First-principles data

## clean amorphous HfO2, reaction SiMe3(NMe2) → SiMe3* + NMe2* (SiMe3(NMe2) = (dimethylamino)trimethylsilane), 1.19 nm² slab cell, gas phase at 10 Pa
transition-state theory on ωB97M-V//r²SCAN+rVV10 results
remark: r2SCAN+rVV10 missed its lab check on sticking probabilities; a lower path may exist; one patch of a glass that a learned potential made
Arrhenius E_a of the reaction from the adsorbed state at 250 °C: 0.72 eV
decadic logarithm of the rate coefficient in s⁻¹ for reaction out of the adsorbed state at 250 °C: 4.2
log10(k_rev/s⁻¹) at 250 °C: -5.2
log10 of the reaction probability at 250 °C: 0.0

## a-Si3N4 surface bearing 4.3 NH2 groups and 4.3 NH groups per nm², reaction N-H* + Hf(NMe2)4 → N-Hf(NMe2)3* + HNMe2 (Hf(NMe2)4 = tetrakis(dimethylamido)hafnium) at a full inhibitor layer of benzotriazole (bound by benzotriazole + NH2* → C6H4N3* + NH3; 3.4 per nm²), less one molecule per cell,, 1.16 nm² slab cell, gas phase at 10 Pa
transition-state theory on optB88-vdW//r²SCAN+rVV10 results
remark: not checked against measurements; its edge-sharing tetrahedra may be unusually reactive; one patch of a glass that a learned potential made; the slab has a lower form; with estimated vibrations
Arrhenius E_a of the reaction from the adsorbed state at 250 °C: 1.67 eV
decadic logarithm of the rate coefficient in s⁻¹ for reaction out of the adsorbed state at 250 °C: -7.6
log10(k_rev/s⁻¹) at 250 °C: 11.6
log10 of the reaction probability at 250 °C: -14.6

## methylated a-SiO2 slab modeling SiOCH, bearing 2.8 Si-CH3 groups and 1.4 OH groups per nm², reaction C-H* + RuO4 → C-(RuO4·H)* at a full inhibitor layer of (dimethylamino)trimethylsilane (bound by SiMe3(NMe2) + H* → SiC3H9* + C2H7N; 0.7 per nm²), 1.45 nm² slab cell, gas phase at 10 Pa
transition-state theory on HSE06-D3(BJ)//r²SCAN+rVV10 results
remark: not checked against measurements; one patch of a glass that a learned potential made; the slab may have a lower form; with estimated vibrations
Arrhenius E_a of the reaction from the adsorbed state at 250 °C: 1.25 eV
decadic logarithm of the rate coefficient in s⁻¹ for reaction out of the adsorbed state at 250 °C: -0.3
log10(k_rev/s⁻¹) at 250 °C: -8.1
log10(r_fwd / s⁻¹) per site at 250 °C, reverse reaction neglected: -5.9

## pristine Ru(0001), reaction [C4H7O]* + MoCl5 → Cl* + [C4H7O]MoCl4* at a full inhibitor layer of butanal (bound by butanal → C4H7O* + ½ H2; 3.8 per nm²), 1.57 nm² slab cell, gas phase at 10 Pa
transition-state theory on optB88-vdW//r²SCAN+rVV10 results
remark: not checked against measurements; from a constrained structure, not a true saddle; the adsorbed precursor is ionized, so this holds only at about one per cell; the rate leaves out the wait in a deeper state, so may be far too fast; the top may be a constrained point on the way into the layer; with estimated vibrations
Arrhenius E_a of the reaction from the adsorbed state at 400 °C: 0.24 eV
decadic logarithm of the rate coefficient in s⁻¹ for reaction out of the adsorbed state at 400 °C: 10.4

## pristine W(110), reaction Hf(NMe2)4 → C8H23HfN4* + H* (by C-H scission; Hf(NMe2)4 = tetrakis(dimethylamido)hafnium) at a full inhibitor layer of aniline (bound by aniline → C6H6N* + ½ H2; 2.0 per nm²), less one molecule per cell,, 1.48 nm² slab cell, gas phase at 10 Pa
transition-state theory on rev-vdW-DF2//r²SCAN+rVV10 results
remark: not checked against measurements; an unconfirmed saddle; with estimated vibrations
Arrhenius E_a of the reaction from the adsorbed state at 250 °C: 0.38 eV
decadic logarithm of the rate coefficient in s⁻¹ for reaction out of the adsorbed state at 250 °C: 9.5
log10(k_rev/s⁻¹) at 250 °C: -2.0
log10 of the reaction probability at 250 °C: 0.0

## amorphous Al2O3 surface bearing 7.2 OH groups per nm², reaction [C5H7O2]* + Mo(MeCp)(CO)2(NO) → [C5H7O2]Mo(MeCp)(CO)(NO)* + CO (Mo(MeCp)(CO)2(NO) = dicarbonyl(methylcyclopentadienyl)(nitrosyl)molybdenum) at a full inhibitor layer of acetylacetone (enol) (bound by Hacac + OH* → C5H7O2* + H2O; 3.6 per nm²), 1.11 nm² slab cell, gas phase at 10 Pa
transition-state theory on optB88-vdW//r²SCAN+rVV10 results
remark: not checked against measurements; an unconfirmed saddle; one patch of a glass that a learned potential made; the slab has a lower form; with estimated vibrations
Arrhenius E_a of the reaction from the adsorbed state at 250 °C: 1.51 eV
decadic logarithm of the rate coefficient in s⁻¹ for reaction out of the adsorbed state at 250 °C: -3.2
log10(k_rev/s⁻¹) at 250 °C: 8.7
log10 of the reaction probability at 250 °C: -14.7